Simulation summary

Q: What does PBEsol give for a (11-20) slab of BeHgS2 (R3m) (5.6 Å thick)?
A: The theoretical band gap is 1.77 eV.

Task: estimate the r²SCAN+rVV10 result for Fe4Ge4Hf2Zr (C2/m).
Answer: DOS within ~0.4 eV of E_F 0.548 states/eV per atom, electron spin polarization in an energy window around E_F -43.21 % and maximum local spin moment 2.521 μB

Q: What does r2SCAN give for CrHfN4Ti3 (Cm)?
A: The ρ_calc is 7.361 g/cm^3, the mean nearest-neighbour (NN) spacing is 2.040 angstrom, the lattice parameter a is 9.401 angstrom, the b-axis length is 4.335 angstrom, the c-axis lattice parameter is 6.644 angstrom and the ∠(a, c) of the conventional cell is 134.2 degrees.

Task: estimate the PBEsol result for the (11-20) surface of HfZrPd4In2 (P-6m2) (8.9 Å film).
Answer: surface energy per unit area 1.59 J m-2

Q: What does optB88-vdW give for Ga3HfZn3 (R-3m)?
A: The DOS within ~0.4 eV of E_F is 0.278 states/eV per atom.

Task: estimate the WC result for a (10-10) slab of Br3NiRb (P63/mmc) (6.3 Å thick) (remark: not the ground state; doubtful: it includes the strain energy of another functional's geometry).
Answer: surface energy per unit area 0.13 J m-2

Task: estimate the r2SCAN result for a (10-10) slab of Al3Nb2Pd (P63/mmc) (4.5 Å thick).
Answer: surface energy per unit area 2.19 J m-2

Task: estimate the PBEsol result for Ge substituting for Al (site 4 of 4) in In3Al4As4Sb3 (Cm) (1 in 12) (remark: doubtful).
Answer: energy of substitution 0.93 eV

Q: What does r2SCAN give for Ni substituting for Ga in Ga2Te5 (I4/m) (1 in 8)?
A: The net spin magnetisation per cell is 3 μB and the maximum local spin moment is 1.293 μB.

Task: estimate the LDA result for the neutral point defect Al_i in ordered In0.25Al0.75N (Amm2) (relative to the pure elements, supercell of 32 atoms) (remark: doubtful: it includes the strain energy of another functional's geometry).
Answer: E_form 5.33 eV

Q: What does HSE06 give for Al7GeC4O4 (Cm) (close pair)?
A: The theoretical maximum gap around the Fermi energy is 0.741 eV and the theoretical electronic gap between occupied and empty levels is 0.108 eV.

Q: What does HSE06 give for the point defect Zn_Pt in Ir2Pt (Cmcm) (on 1 of 12 sublattice sites)?
A: The energy of substitution is -0.86 eV.

Q: What does r2SCAN give for Co2FeRh (I-4m2)?
A: The formation energy from the elements is -0.04 eV atom⁻¹.

Task: estimate the PBEsol+DMFT result for the neutral point defect V_Cu in CuF6Pt (P-31c) (cell size N_atoms = 48).
Answer: largest screened d-shell local moment in the paramagnetic phase 0.947 μB and max. instantaneous d moment 0.985 μB

Task: estimate the HSE06 result for CoCu2Ni3 (P4mm) (remark: doubtful: the cells may be in different spin or electronic states, so their differences needn't come from the stated change).
Answer: magnetization M 0.70 μB per atom

Task: estimate the LDA result for the neutral point defect Li_i in CsGeIO6 (P312) (cell size N_atoms = 27).
Answer: theoretical maximum gap around the Fermi energy 1.933 eV and theoretical electronic gap between occupied and empty levels 0.000 eV